DFT results

[r2SCAN] Zr3MgCeN6 (Cmc21, orthorhombic), neutral N vacancy (V_N), N-rich: formation energy = 1.53 eV
[r2SCAN] Ga2WN4 (Fd-3m): density = 8.36 g/cm³, energy above competing phases = 238 meV/atom, cohesive energy = 5.01 eV/atom
[vdW-DF-cx] Bi2PbO4 (C2, monoclinic): formation energy = -1.18 eV/atom
[r2SCAN+rVV10] orthorhombic silver sulphate (111) surface (Fddd, orthorhombic): surface energy = 0.48 J/m2
[r2SCAN] TiAlRbO4 (Pna21, orthorhombic): formation energy = -3.05 eV/atom
[an optimally tuned hybrid with spin-orbit coupling] HfTeO5 (P-1, triclinic): computed band gap = 5.12 eV
[r2SCAN] Zn2Ru4Si3 (R-3m, rhombohedral): bulk modulus = 194 GPa
[r2SCAN] B2 CoHf: root-mean-square Fermi velocity = 5.97 10⁵ m/s, plasma frequency along a = 4.70 eV, plasma frequency along b = 4.70 eV, plasma frequency along c = 4.70 eV
[r2SCAN] Lu7AgGe4O20 (P1): volume = 13.9 Å³/atom
[r2SCAN] Ru8Ag8O27 (C222, orthorhombic): shear modulus = 75 GPa, Young's modulus = 192 GPa
[HSE06] β-V2O5 (P21/m): computed band gap = 2.89 eV [measured: V2O5 (Pmmn): band gap = 2.3 eV]
[r2SCAN] Ru2ZrGa (P4/mmm): magnetic moment = 0.00 μB/atom